Calculations on SnBa₅Br₄ (I4/m, #87) with r2SCAN yield a volume per atom of 39 Å³/atom.
Calculations on Sn₂ZrO₆ (Cmmm, #65) with r2SCAN yield a theoretical density of 6.33 g/cm³, an energy relative to the most stable decomposition products of 28 meV per atom and a cohesive energy E_c of 5.72 eV/atom.
With r2SCAN+rVV10, we obtain for In₂CsSbAs (Pmmn, #59) a bulk elastic modulus of 24 GPa.
Calculations on the (001) surface of LaOBr (P4/nmm) with r2SCAN yield an ionization potential of 7.4 eV.
With r2SCAN+rVV10, we obtain for SrTe₃O₈ (P4₂/m, #84) a theoretical density of 6.31 g/cm³, an energy relative to the most stable decomposition products of -45 meV per atom and a cohesive energy E_c of 4.30 eV/atom.
Calculations on OsRuLaB₂ (F222, #22) with r2SCAN yield a volume per atom of 15 Å³/atom.
With r2SCAN, we obtain for ZnSb₃O₈ (Immm, #71) a transparency bandwidth above the lowest plasmon energy of 2.53 eV, a width of the spectral range with hyperbolic behavior of 0.07 eV, a CIE 1976 a,b chroma of 10, a color coordinate L* of 26, an a* (redness/greenness) of 1 and a CIELAB b* of -10.
With rev-vdW-DF2, we obtain for Na2N (Immm) a theoretical density of 1.36 g/cm³, an energy relative to the most stable decomposition products of 71 meV per atom and a density of states at the Fermi energy of 0.45 per eV per atom.
Calculations on Y₂Sr₆LiO₉(10-11) surface (P-31m, #162) with r2SCAN yield an E_vac − E_F of 2.7 eV.
With r2SCAN, we obtain for KInAs4 (Pnma) a magnetization M of 0.0 Bohr magnetons per atom.
With r2SCAN, we obtain for CdAsP (I212121) a bulk elastic modulus of 48 GPa.
Calculations on Mo₆Na₃K₂CsO₁₂ (P-3m1, #164) with r2SCAN+U yield a volume per atom of 13 Å³/atom.
Calculations on Ru₃TiO₈ (Immm, #71) with r2SCAN yield a bulk elastic modulus of 255 GPa.
Calculations on ZnCuAgSiTe₄ (Pc, #7) with r2SCANh yield a calculated band-gap energy of 1.8 eV.
With Eliashberg theory (on r2SCAN's linear response, with PBEsol's spin-orbit correction), we obtain for SnLa₂H (P4/nmm, #129) (spin-orbit: if heavy) a clean-limit coherence length (r2SCAN, with any SOC correction) of 355 nm and a λ⟨ω²⟩ (r2SCAN, with any SOC correction) of 230 meV².
Calculations on BiRb₂ (Pnma, #62) with r2SCAN yield a shear modulus G of 5 GPa and an elastic modulus of 14 GPa.